DFT results

Crystal & Case & Functional & Remark & Average cation Bader charge in cation layer 13 [e] & Average cation Bader charge in cation layer 14 [e] & Average cation Bader charge in cation layer 15 [e] & Average cation Bader charge in cation layer 16 [e] \\
\hline
FE PbZr₀.₅Ti₀.₅O₃ (tetragonal, P4mm, (001) orientation) contacted on both sides by TiC(001) electrodes shorted together & 16 cation planes thick, ending in (Zr,Ti)O2 below and PbO above, ordered alloy, rock-salt TiC strained to fit the film, abrupt single-domain model, polarized toward the top interface, planes counted from the interface that the polarization points away from & r2SCAN+rVV10 & not checked against measurements; the electrode is strained by up to 7.7% & 2.46 & 1.40 & 2.46 & 1.02 \\
metal–ferroelectric–metal stack (P4mm PbZr₀.₅Ti₀.₅O₃ (001) film, RhAl (001) electrodes with Rh termination, short-circuited) & 16 cation planes thick, ending in (Zr,Ti)O2 below and PbO above, ordered alloy, CsCl-type RhAl strained to fit the film, abrupt single-domain model, polarized toward the top interface, planes counted from the interface that the polarization points away from & r2SCAN+rVV10 & not checked against measurements; the electrode is strained by up to 5.2% & 2.46 & 1.40 & 2.46 & 1.00 \\